{"formula": "AlCl3", "sg": "C2/m", "case": "+2% biaxial strain in the (001) plane, other dimensions held", "xc": "PBEsol+D3", "energy relative to the unstrained cell [meV/atom]": 3.775, "mean in-plane stress, positive in tension [GPa]": 1.887}
{"formula": "Sb2Se2Te", "sg": "R-3m", "case": "[1-100] axis strained uniaxially by -1.5%", "xc": "PBE+D3(BJ)", "energy relative to the unstrained cell [meV/atom]": 1.189, "uniaxial stress, positive in tension [GPa]": -0.892}
{"formula": "A15 Nb3Ga", "case": "[001] axis strained uniaxially by +3%", "xc": "PET-OMAD-S (machine-learned potential)", "energy relative to the unstrained cell [meV/atom]": 7.472, "uniaxial stress, positive in tension [GPa]": 4.572}
{"formula": "CdZn5S5Se", "sg": "P3m1", "case": "-0.8% biaxial strain in the (10-10) plane", "xc": "Stillinger-Weber (force field)", "energy relative to the unstrained cell [meV/atom]": 1.121, "mean in-plane stress, positive in tension [GPa]": -1.090}
{"formula": "AuCdSn2", "sg": "P-6m2", "case": "-1.2% uniaxial strain along [11-20]", "xc": "SevenNet-l3i5 (machine-learned potential)", "energy relative to the unstrained cell [meV/atom]": 0.180, "uniaxial stress, positive in tension [GPa]": -0.189}
{"formula": "cotunnite-type CaH2", "case": "[001], [100] shear strain component = +4.5%", "xc": "vdW-DF-C09", "energy relative to the unstrained cell [meV/atom]": 2.871, "shear stress [GPa]": 1.778}
{"formula": "InAl5P6", "sg": "Cm", "case": "uniaxial ε_[010] = -3%, ε⊥ = 0", "xc": "GFN1-xTB (tight binding)", "energy relative to the unstrained cell [meV/atom]": 7.807, "uniaxial stress, positive in tension [GPa]": -3.849}
{"formula": "SiO2", "sg": "I41/amd", "case": "(100)-plane biaxial strain: +1.5%", "xc": "non-SCC DFTB (tight binding)", "energy relative to the unstrained cell [meV/atom]": 6.444, "mean in-plane stress, positive in tension [GPa]": 8.193}
{"formula": "Mg2AsI", "sg": "P3m1", "case": "(10-10)-plane biaxial strain: -0.75%", "xc": "DFT (PBEsol)", "energy relative to the unstrained cell [meV/atom]": 0.989, "mean in-plane stress, positive in tension [GPa]": -0.717}
{"formula": "InCuGa2O4", "sg": "P-6m2", "case": "(10-10)-plane biaxial strain: +0.8%", "xc": "DFT (PBEsol)", "energy relative to the unstrained cell [meV/atom]": 1.503, "mean in-plane stress, positive in tension [GPa]": 2.775}
{"formula": "Pb4S2SeTe", "sg": "P2/m", "case": "(001)-plane biaxial strain: -1%", "xc": "optB88-vdW", "energy relative to the unstrained cell [meV/atom]": 1.321, "mean in-plane stress, positive in tension [GPa]": -0.715}
{"formula": "Hf2Ti3N5", "sg": "R-3m", "case": "uniaxial ε_[11-20] = +1%, ε⊥ = 0", "xc": "MACE-MPA-0 (machine-learned potential)", "energy relative to the unstrained cell [meV/atom]": 1.431, "uniaxial stress, positive in tension [GPa]": 4.338}
{"formula": "BiSb5Te6", "sg": "P3m1", "case": "(0001)-plane biaxial strain: +0.8%", "xc": "PET-OMAD-S+D3(BJ) (machine-learned potential)", "energy relative to the unstrained cell [meV/atom]": 0.467, "mean in-plane stress, positive in tension [GPa]": 0.317}
{"formula": "NbWMoSi6", "sg": "Fmm2", "case": "+2.4% biaxial strain in the (001) plane, other dimensions held", "xc": "DFT (r2SCAN)", "remark": "doubtful", "energy relative to the unstrained cell [meV/atom]": 26.02}
{"formula": "HfS3", "sg": "P21/m", "case": "uniaxial ε_[001] = -3%, ε⊥ = 0", "xc": "CHGNet 0.3.0+D3(BJ) (machine-learned potential)", "energy relative to the unstrained cell [meV/atom]": 4.238, "uniaxial stress, positive in tension [GPa]": -2.530}
{"formula": "cubic CdS", "sg": "F-43m", "case": "(111)-plane biaxial strain: +1.5%", "xc": "DFT (PBEsol)", "energy relative to the unstrained cell [meV/atom]": 3.052, "mean in-plane stress, positive in tension [GPa]": 1.491}
{"formula": "Ge3Si5", "sg": "Amm2", "case": "+4.5% (001) biaxial strain, out-of-plane dimension fixed", "xc": "DFT (r2SCAN)", "energy relative to the unstrained cell [meV/atom]": 49.66, "mean in-plane stress, positive in tension [GPa]": 7.720}
{"formula": "Ga3AlPAs3", "sg": "Cm", "case": "+2.4% (010) biaxial strain, out-of-plane dimension fixed", "xc": "SevenNet-l3i5+D3(BJ) (machine-learned potential)", "energy relative to the unstrained cell [meV/atom]": 12.54, "mean in-plane stress, positive in tension [GPa]": 3.622}
{"formula": "Sr2HfTiO6", "sg": "Pmm2", "case": "(100)-plane biaxial strain: -1.5%", "xc": "DFT (PBEsol)", "energy relative to the unstrained cell [meV/atom]": 6.774, "mean in-plane stress, positive in tension [GPa]": -5.597}
{"formula": "Cd2AlNbS6", "sg": "R3", "case": "-0.75% biaxial strain in the (11-20) plane", "xc": "MACE-MPA-0 (machine-learned potential)", "energy relative to the unstrained cell [meV/atom]": 0.569, "mean in-plane stress, positive in tension [GPa]": -0.623}
{"formula": "InGa5As5Sb", "sg": "P3m1", "case": "(0001)-plane biaxial strain: -1.2%", "xc": "SevenNet-l3i5 (machine-learned potential)", "energy relative to the unstrained cell [meV/atom]": 2.315, "mean in-plane stress, positive in tension [GPa]": -1.229}
{"formula": "ZrVSe4", "sg": "Pc", "case": "(001)-plane biaxial strain: -3.6%", "xc": "SevenNet-0 (machine-learned potential)", "energy relative to the unstrained cell [meV/atom]": 20.71, "mean in-plane stress, positive in tension [GPa]": -4.242}
{"formula": "hcp Ag", "case": "(0001)-plane biaxial strain: -1.5%", "xc": "DFT (PBE)", "remark": "doubtful", "energy relative to the unstrained cell [meV/atom]": 4.357}
{"formula": "monoclinic Na2CO3", "case": "(001)-plane biaxial strain: +1.5%", "xc": "DFT (r2SCAN)", "energy relative to the unstrained cell [meV/atom]": 1.954, "mean in-plane stress, positive in tension [GPa]": 1.812}